First-principles data

At the DFT-LDA level, the (10-10) surface of NiAs-type CoS (space group P63/mmc) (8.6 Å film) shows an electron work function of 5.5 eV. In experiments on CoS (P63/mmc), the work function is 4.21 eV (powder, UPS). According to GGA-PBEsol, a (100) slab of InZrSc₂ (space group #119) (t_film = 8.7 Å) has an electron work function of 3.6 eV. At the r²SCAN+rVV10 level, a (001) slab of GaZn₈Ag₂ (space group #12) (t_film = 19.0 Å) shows an electron work function of 4.3 eV. According to GGA-PBEsol, a (101) slab of RhMo₄V₅ (space group #123) (t_film = 5.9 Å) has an electron work function of 3.8 eV.